We ran PBEsol on Pb2HfNbO6 (P4/mmm) (+2.4% biaxial strain in the (110) plane, other dimensions held) and found that its mean density of states in a window of roughly ±0.2 eV centred on E_F is 0.382 states/eV per atom, its strain energy is 18.09 meV per atom and its average of the two in-plane principal stresses (tension taken as positive) is 8.859 GPa.